Simulation summary

## NiMn₂FeSe₄ (I-4, #82)
r2SCAN meta-GGA results
net moment: 0.50 μB per atom

## MnBr2 (P-31m)
r2SCAN+U+rVV10 results
energy of formation: -1.21 eV per atom
experiment: MnBr2 (P-3m1): formation enthalpy -92 kcal/mol (298 K, from Mn(s) and liquid Br2, evaluated from literature data)

## La₂MgZrO₆ (P2₁/c, #14)
HSE06 hybrid DFT results
calculated least direct gap: 5.94 eV

## Ta₃V₂B₃ (P6₃/mcm, #193)
DFT (PBE) results
energy of formation: -0.52 eV per atom

## Mn2ScRuO6 (R3)
r2SCAN+U results
volume: 11.1 Å³ per atom

## NaPb₂O₄ (Fd-3m, #227)
r2SCAN meta-GGA results
calculated band gap: 0.00 eV

## Co₂₁B₆Sb₂ (Fm-3m, #225)
r2SCAN meta-GGA results
largest atomic moment: 2.11 μB
magnetisation: 1.00 T
size of the spin polarisation at Fermi level: 40 %
lead of parallel spins over the best other order: 24 meV per magnetic atom

## FeAl₂CrO₆ (R3, #146)
r2SCAN meta-GGA results
largest atomic moment: 3.83 μB
magnetisation: 0.25 T
lead of parallel spins over the best other order: -120 meV per magnetic atom

## CdSiAs2 (C222)
HSE06 hybrid DFT results
calculated band gap: 1.15 eV
experiment: CdSiAs2 (chalcopyrite, I-42d): band gap 1.6 eV (298 K)

## Zn₂VO₄ (Imma, #74)
DFT (PBE) results
energy of formation: -1.76 eV per atom

## Lu₂Mo₃O₁₂ (Fmm2, #42)
r2SCAN+D4 results
net moment: 0.00 μB per atom

## BaGa2F8 (P4/mmm)
r2SCAN+rVV10 results
calculated least direct gap: 6.65 eV